Simulation summary

Formula, Space group, Functional, Density ρ [g/cc], Signed distance to the hull of all other phases (positive above) [meV per atom]
Cs2LiMnCl6, C2/m, r2SCAN+U+rVV10, 3.38, -10